First-principles data

TiFeS2 (P-3m1, #164), (10-10) face, film thickness 8.7 Å / PBE / density of states within about 0.2 eV of the Fermi level: 0.833 states/eV per atom / spin polarisation near the Fermi level: -61.27 % / largest spin moment on one atom: 2.563 μB